At the optB88-vdW//rev-vdW-DF2 level, H2(ad) on a Ru(10-15) slab preloaded with 2.4 C5H4Et groups per nm² (1.69 nm² cell) (remark: the same calculation in rev-vdW-DF2 missed its lab check on clean surfaces; it may split as it lands; the clean surface's cell may differ in width) shows a ΔΔE_ads vs. clean surface (positive = weaker binding) of 0.34 eV.
According to r2SCAN+rVV10//rev-vdW-DF2, MoO2(acac)2 adsorbed on Mo(110) precovered with 24.0 B per nm² (1.75 nm² cell, acac: acetylacetonate) (remark: the same calculation in rev-vdW-DF2 missed its lab check on clean surfaces; a ligand has nearly left the adsorbed molecule; an adsorbed state may be short-lived; the search may have missed a lower arrangement of the layer; it binds differently on the clean surface) has a ΔΔE_ads vs. clean surface (positive = weaker binding) of 3.47 eV.